DFT results

Ga5Al3P5As3 (space group P1), neutral Ga vacancy (site 1 of 5), 32-atom cell, from the pure elements by HSE06 hybrid DFT (remark: doubtful: it includes the strain energy of another functional's geometry) => defect formation energy 3.44 eV
ScNiSi₃ (space group Cmmm, no. 65), neutral Si monovacancy (site 3 of 3), supercell size: 50 atoms, reference: pure elements by DFT (PBEsol) => defect formation energy 2.42 eV
SrAuAs (space group P6̄m2, no. 187), neutral Au monovacancy (site 2 of 2), supercell size: 36 atoms, reference: pure elements by SevenNet-0 (machine-learned potential) => defect formation energy 0.61 eV
ordered CaCuAs₀.₅Sb₀.₅ (space group P6̄m2, no. 187), neutral As self-interstitial, supercell size: 24 atoms, reference: pure elements by HSE06 hybrid DFT (remark: doubtful: it includes the strain energy of another functional's geometry) => defect formation energy 1.92 eV
Zr3Nb2MoN6 (space group P-6m2), neutral N vacancy (site 2 of 3), 48-atom cell, from the pure elements by SG4 (remark: doubtful: it includes the strain energy of another functional's geometry) => defect formation energy 3.21 eV
ScRhGaAl₄ (space group P4/mmm, no. 123), neutral Rh monovacancy, supercell size: 28 atoms, reference: pure elements by r²SCAN+SOC => defect formation energy 3.91 eV
In₅AlAs₃Sb₃ (space group Amm2, no. 38), neutral In monovacancy (5-fold site), supercell size: 24 atoms, reference: pure elements by PET-OMat-S (machine-learned potential) => defect formation energy 0.36 eV
Pd₅Ag₂Bi (space group C2/m, no. 12), neutral Ag monovacancy, supercell size: 32 atoms, reference: pure elements by optPBE-vdW (remark: doubtful: it includes the strain energy of another functional's geometry) => defect formation energy 1.08 eV